formula; symmetry; case; functional; result
GaV2O5; P-1; (01-1) surface, ending in Ga over half a plane of O, O and V; r²SCAN; on-site magnetic moment μ of the outermost V atoms 1.19 μ_B
zircon-type YbVO₄; -; (1 0 1) slab, Yb-terminated, with 2 O beneath; r²SCAN; on-site magnetic moment μ of the outermost Yb atoms 0.91 μ_B
Li(O₂)₄; R-3m; (11-20) slab, terminated by half a layer of O, with LiO₄ beneath; r²SCAN+rVV10; on-site magnetic moment μ of the outermost O atoms 0.53 μ_B
copper manganese vanadium oxide CuMnVO₄; Cmcm; (1 0 0) slab, terminated by half a layer of O, with CuMnVO₂, 2 O and CuMnVO₂ beneath; r²SCAN+U; on-site magnetic moment μ of the outermost Mn atoms 4.01 μ_B
vanadium sulfide V₃S₄; P6₃/m; (0001) slab, V₃S₄-terminated, with V₃S₄ beneath; r²SCAN; on-site magnetic moment μ of the outermost V atoms 1.48 μ_B
FeNi2; C2/m; (100) surface, ending in FeNi over 2 Ni; r²SCAN; "on-site magnetic moment μ of the outermost Ni atoms 0.87 μ_B; on-site magnetic moment μ of the outermost Fe atoms 3.26 μ_B"
cobalt molybdenum fluoride CoMoF₆; R-3; (01-12) slab, terminated by half a layer of F, with 2 F and CoMo beneath; r²SCAN+U; "on-site magnetic moment μ of the outermost Co atoms 2.59 μ_B; on-site magnetic moment μ of the outermost Mo atoms 1.00 μ_B"
intermetallic Mn₂FeAl₃; P4/mmm; (1 0 3) slab, Mn₂FeAl₃-terminated, with Mn₂FeAl₃ beneath; r²SCAN; "on-site magnetic moment μ of the outermost Mn atoms 3.72 μ_B; on-site magnetic moment μ of the outermost Fe atoms 2.58 μ_B"
sodium iron oxide Na₄Fe₂O₅; P2₁/c; (1 0 -2) slab, O-terminated, with Na beneath; r²SCAN+U; on-site magnetic moment μ of the outermost Fe atoms 3.43 μ_B
Sc3Mg2; P4/mmm; (101) surface, ending in ScMg over ScMg and 2 Sc; r²SCAN; on-site magnetic moment μ of the outermost Sc atoms 0.28 μ_B
thallium niobium vanadium chloride Tl₂Nb₆VCl₁₈; R-3; (01-12) slab, Tl-terminated, with Cl beneath; r²SCAN+U; on-site magnetic moment μ of the outermost V atoms 2.48 μ_B
Gd2Ti2O7; Cmc21; (010) surface, ending in O over Gd; r²SCAN; on-site magnetic moment μ of the outermost Gd atoms 6.88 μ_B
silver iron vanadium oxide AgFeV₂O₇; P-1; (1 0 0) slab, O-terminated, with O and AgFe beneath; r²SCAN+U; on-site magnetic moment μ of the outermost Fe atoms 3.78 μ_B
nickel indium gallium fluoride NiInGaF₆; P312; (11-20) slab, F-terminated, with F beneath; r²SCAN+U; on-site magnetic moment μ of the outermost Ni atoms 1.68 μ_B
Ba3MnN3; P63/m; (10-10) surface, ending in Ba over N; r²SCAN; on-site magnetic moment μ of the outermost Mn atoms 0.64 μ_B
calcium manganese tantalum oxide Ca₂MnTaO₆; P2₁/m; (1 2 -1) slab, terminated by half a layer of O, with half a layer of O and 2 O beneath; r²SCAN+U; on-site magnetic moment μ of the outermost Mn atoms 3.13 μ_B